DFT results

According to r2SCAN, oxygen vacancy with incorporated hydrogen near the interface between amorphous HfO₂ and the amorphous In₃GaZn₂O₈ beneath it (6.4 Å into the amorphous In3GaZn2O8 from interface 1) (remark: one site in one model; the passivant doesn't stay bonded at the defect; this method missed its lab check) has a O-H bond length (charge state +3) of 1.004 Å, a harmonic O-H stretch wavenumber (charge state +3) of 2957 cm-1, an anharmonic O-H stretch wavenumber (charge state +3) of 2509 cm-1, a harmonic O-D stretch wavenumber (charge state +3) of 2152 cm-1 and an anharmonic O-D stretch wavenumber (charge state +3) of 1925 cm-1.
At the r2SCAN level, an O vacancy with added 2 H near the interface of amorphous HfO2 on amorphous In2O3 (0.6 Å into the amorphous In2O3 from interface 1) (remark: one site in one model; the passivant doesn't stay bonded at the defect; this method missed its lab check) shows a O-H bond length (charge state +4) of 0.987 Å, a harmonic O-H stretch wavenumber (charge state +4) of 3288 cm-1, an anharmonic O-H stretch wavenumber (charge state +4) of 2971 cm-1, a harmonic O-D stretch wavenumber (charge state +4) of 2393 cm-1 and an anharmonic O-D stretch wavenumber (charge state +4) of 2228 cm-1.
According to r2SCAN, oxygen vacancy with incorporated hydrogen near the interface between amorphous Al₂O₃ and the amorphous InGaZn₄O₇ beneath it (0.4 Å into the amorphous Al2O3 from interface 2) (remark: one site in one model; the passivant doesn't stay bonded at the defect; this method missed its lab check) has a O-H bond length (charge state +3) of 0.972 Å, a harmonic O-H stretch wavenumber (charge state +3) of 3625 cm-1, an anharmonic O-H stretch wavenumber (charge state +3) of 3430 cm-1, a harmonic O-D stretch wavenumber (charge state +3) of 2639 cm-1 and an anharmonic O-D stretch wavenumber (charge state +3) of 2535 cm-1.
According to r2SCAN, an O vacancy decorated with H and F near the interface of amorphous HfO₂ on amorphous InGaZn₄O₇ (0.6 Å into the amorphous InGaZn4O7 from interface 1) (remark: one site in one model; this method missed its lab check) has a O-H bond length (charge state +2) of 0.975 Å, a harmonic O-H stretch wavenumber (charge state +2) of 3580 cm-1, an anharmonic O-H stretch wavenumber (charge state +2) of 3384 cm-1, a harmonic O-D stretch wavenumber (charge state +2) of 2606 cm-1 and an anharmonic O-D stretch wavenumber (charge state +2) of 2502 cm-1.